First-principles data

## cubic Sb(SO4)F3 [P213, No. 198]
HSE06 results
calculated minimum vertical gap between the valence and conduction bands: 5.43 eV

## cubic boron antimonide (BSb) [F-43m, No. 216]
r2SCAN+rVV10 results
calculated minimum vertical gap between the valence and conduction bands: 2.90 eV